Calculated properties

PET-OMATPES, in a cluster expansion on structures that the potential relaxed and DFT didn't gives Co2HfGe in Fm-3m (pair: Ge Hf) (remark: or higher) a critical temperature for disordering predicted by a machine-learned interatomic potential's cluster expansion of 4000 K and a temperature for complete loss of chemical long-range order from an MLIP cluster expansion (CE) of 4000 K.
PET-OMATPES, in a cluster expansion on structures that the potential relaxed and DFT didn't gives full-Heusler Co2ZrSn (pair: Sn Zr) (remark: or higher) a critical temperature for disordering predicted by a machine-learned interatomic potential's cluster expansion of 4000 K and a temperature for complete loss of chemical long-range order from an MLIP cluster expansion (CE) of 4000 K.